PdNiSn(010) surface (P2₁/m), 9.4 Å thick film; r²SCAN; E_vac − E_F 4.58 eV
Mg₂MnGaN₄(010) surface (Pmn2₁), 11.4 Å thick film; MS1; total magnetic moment per atom 0.25 μB/atom
ordered Mg₀.₂₅Cd₀.₇₅S₀.₅Se₀.₅(11-20) surface (R3m), 8.4 Å thick film; r²SCAN+D3(BJ)-ATM (remark: doubtful: it includes the strain energy of another functional's geometry); surface energy σ 0.51 J m-2
CuMoO₄(100) surface (Cmcm), 8.4 Å thick film; GGA-PBEsol; E_vac − E_F 6.06 eV
Mg2La3In4 (C2/m), (010) surface, 7.4 Å film; SG4; DOS within ~0.2 eV of E_F 1.029 states/eV per atom
Pb2SeTe (Pm), Sb substituting for Te (site 3 of 3), 1 in 6; HSE06; substitution energy 1.56 eV
HfTi2Cu3Ga3 (Amm2); OFR2 (remark: doubtful: it includes the strain energy of another functional's geometry); HfCuGa–TiCuGa mixing energy (P-62m endmembers as reference) 3.730 meV/atom
Y₂Cu₃InGa₄ (C222), Zn_Ga center (site 1 of 3), site fraction 1/12; GGA-PBEsol; DOS within ~0.4 eV of E_F 0.392 states/eV per atom
Hf₃WAl₈ (Cm), neutral Hf_Al center (site 1 of 4), supercell size: 36 atoms, reference: pure elements; r²SCAN; formation energy 1.26 eV
Ca₂In₈Ga (P4/mmm), neutral v_In center (site 2 of 3), simulation box of 33 atoms; r²SCAN; DOS within ~0.4 eV of E_F 0.445 states/eV per atom
TaNb11 (Immm), (001) surface, 14.8 Å film; HSE06; DOS within ~0.2 eV of E_F 0.765 states/eV per atom
SrCuTeO₆ (P312), neutral Hᵢ center, supercell size: 27 atoms, reference: pure elements; r²SCAN+D3(BJ)-ATM (remark: doubtful: it includes the strain energy of another functional's geometry); formation energy -2.06 eV
Fe₄Co₂Pt₅Ni₅ (Amm2), Ag_Pt center (next to 2 Co, 4 Fe, 2 Ni and 4 Pt), site fraction 1/10; GGA-PBEsol; DOS within ~0.4 eV of E_F 0.870 states/eV per atom; near-E_F spin polarization -51.25 %; M_tot per cell 39.98 Bohr magnetons; max. atomic spin moment m_s 2.987 Bohr magnetons
Cd₆S₅Te(100) surface (C2), 12.6 Å thick film; HSE06@PBE; calculated band-gap energy 2.05 eV
Cr₃GaN (R-3m), Hg_Ga center, site fraction 1/7; HSE06; substitution energy 1.46 eV
Pt₂AsN₃ (P2₁); GGA-PBEsol; V/N 11.8 Å^3/atom